First-principles data

According to PBE, MoC on 2.4 nm HfO2 and 0.7 nm SiO2, cap plane with 1 Al has a W_sep of 2.93 J/m².
According to PBEsol, Y3Si5-contacted silicon with 1/3 Sn occupancy of plane 1 at a doping level of 3×10²⁰/cm³ has a W_sep of 2.80 J/m² and a depth of the Fermi level in the slab's own bands of 0.00 eV.
At the DFT code (PBE) level, Zr3Si5-contacted silicon with 1/3 Al occupancy of plane 1 at a doping level of 3×10²⁰/cm³ shows a W_sep of 2.46 J/m², a depth of the Fermi level in the slab's own bands of 0.00 eV, a log10 of the n-type specific contact resistance of -9.34 Ω cm² and a log₁₀(p-type contact resistivity ρc) of -8.54 Ω cm².
According to PBEsol, type-B CoSi2 on silicon doped at 3 × 10²⁰ cm⁻³ with phosphorus occupying 1/3 of the sites in plane 2 has a W_sep of 3.02 J/m² and a depth of the Fermi level in the slab's own bands of 0.00 eV.
According to PBEsol rigid separation, the WC/1.8 nm HfO2/0.7 nm SiO2 gate stack (cap plane: 1 Sc, O plane: 3 N) has a W_sep of 7.66 J/m².
According to PBE, the SiO2(0.5 nm)/HfO2(2.4 nm)/TiN heterostructure having 1 Al and 2 Zr in its capping plane, 3 atom(s) missing from its oxygen plane, 4 missing from its contact plane and 3 O incorporated in its second plane has a W_sep of 6.47 J/m².
At the PBE level, the Σ5(210) symmetric tilt grain boundary of W doped with B shows a W_sep of 5.53 J/m², a segregation energy E_seg of -4.45 eV per solute, an embrittlement energy of -1.02 eV per solute and a segregation energy of the most weakly bound segregant of -4.45 eV.
At the PBEsol rigid separation level, the high-k/metal gate stack of HfN, 1.8 nm HfO2 and 0.7 nm interfacial SiO2 with 1 Zr at the cap plane, 3 atom(s) missing from the O plane and 4 missing from the contact plane shows a W_sep of 8.48 J/m².
At the PBEsol level, TiC metal gate on 2.1 nm HfO2 over a 0.7 nm SiO2 interfacial layer (3 O-plane and 4 contact-plane sites vacant, 3 N and 1 O incorporated in the second plane) shows a W_sep of 10.9 J/m².
According to VASP (PBEsol), the Σ5(210) grain boundary in copper with co-segregated boron and yttrium has a W_sep of 3.13 J/m², a segregation energy E_seg of -1.73 eV per solute and a grain boundary excess volume per unit area of 1.10 Å.
According to PBEsol, the La contact to GaAs(110) with 2 monolayers of interfacial AlP has a W_sep of 2.14 J/m².
At the PBE level, TaC on 2.75 nm HfO2 and 0.5 nm SiO2, oxygen plane with 3 N, contact plane with 4 Ru shows a W_sep of 4.57 J/m².
According to PBE, Ru Σ7(21-30) GB + Pd has a W_sep of 4.52 J/m², an embrittlement energy of 0.717 eV per solute, a segregation energy of the most weakly bound segregant of -0.718 eV and a grain boundary excess volume per unit area of 0.802 Å.
According to PBE, the Σ5(310) symmetric tilt grain boundary of Mo doped with B has a W_sep of 4.98 J/m², a segregation energy E_seg of -3.55 eV per solute, an embrittlement energy of -0.775 eV per solute and a segregation energy of the most weakly bound segregant of -3.55 eV.
According to PBE, Lu3Si5 on Si, doped to 3 × 10²⁰ cm⁻³ has a W_sep of 2.56 J/m².
According to our DFT code (PBE), the Σ5(310) grain boundary in gold with co-segregated beryllium and yttrium has a W_sep of 1.64 J/m², a segregation energy E_seg of -0.658 eV per solute and a grain boundary excess volume per unit area of 1.48 Å.
According to our DFT code (PBE), Zr Σ7(21-30) GB + Ru has a W_sep of 2.91 J/m², a segregation energy E_seg of -1.53 eV per solute, a segregation energy of the most weakly bound segregant of -1.53 eV and a grain boundary excess volume per unit area of 0.262 Å.
According to PBE, ZrN/1.8 nm HfO2/0.7 nm SiO2 (cap plane: 1 Al + 2 Zr, O-plane vacancies: 3, contact-plane vacancies: 4) has a W_sep of 8.36 J/m².
At the DFT code (PBE) level, Re (10-12) twin interface containing W solute shows a W_sep of 6.08 J/m², an embrittlement energy of 0.082 eV per solute, a segregation energy of the most weakly bound segregant of -0.300 eV and a grain boundary excess volume per unit area of 0.470 Å.
According to VASP (PBEsol), Ru Σ7(21-30) GB + Ta has a W_sep of 5.93 J/m², an embrittlement energy of -0.366 eV per solute, a segregation energy of the most weakly bound segregant of -1.29 eV and a grain boundary excess volume per unit area of 0.781 Å.
According to PBE, Cu Σ5(210) with Ag has a W_sep of 2.22 J/m², a segregation energy E_seg of -0.543 eV per solute, an embrittlement energy of 0.234 eV per solute and a segregation energy of the most weakly bound segregant of -0.543 eV.
At the VASP (PBEsol) level, the Σ5(210) grain boundary in copper with co-segregated carbon and yttrium shows a W_sep of 2.65 J/m², a segregation energy E_seg of -1.65 eV per solute and a grain boundary excess volume per unit area of 1.11 Å.